TiSi$_2$ (titanium disilicide) [Fddd], random substitution of silicon by gallium, 11.9 per 100 lattice sites, or 18% of the Si sites; PBEsol; shortest Ga–Ga distance 2.59 Å; minimum Ga–Ti nearest-neighbor distance 2.54 Å; minimum Ga–Si nearest-neighbor distance 2.53 Å; shortest Ti–Ti distance 3.05 Å; minimum Ti–Si nearest-neighbor distance 2.49 Å; shortest Si–Si distance 2.48 Å